{"compound": "a-HfO2 (6.7 OH/nm²)", "system": "reaction [C6H6N]* + ZrCl4 → Cl* + [C6H6N]ZrCl3 at a full inhibitor layer of aniline (bound by aniline + OH* → C6H6N* + H2O; 4.2 per nm²), less one molecule per cell,, 1.19 nm² cell", "method": "rev-vdW-DF2//r2SCAN+rVV10", "remark": "not checked against measurements; one patch of a glass that a learned potential made", "E(separated products) − E(separated reactants) [eV]": 0.21}
{"compound": "bare (100) face of TiN", "system": "reaction InMe3 → InMe2* + Me* (InMe3 = trimethylindium) at a full inhibitor layer of aniline (bound by aniline → C6H6N* + ½ H2; 4.5 per nm²), 1.78 nm² cell, gas at 10 Pa", "method": "transition-state theory on r2SCAN+rVV10", "remark": "not checked against measurements; a higher saddle may lie on the way; no saddle was found; the product can fall back, so it assumes a further step that takes 1 s; the products lie above the transition state; with estimated vibrations", "log10 of the site-normalized net reaction rate in s⁻¹ at 150 °C, with competing channels neglected": -32.7, "log10 of the site-normalized net reaction rate in s⁻¹ at 250 °C, with competing channels neglected": -29.2, "log10 of the site-normalized net reaction rate in s⁻¹ at 350 °C, with competing channels neglected": -26.8}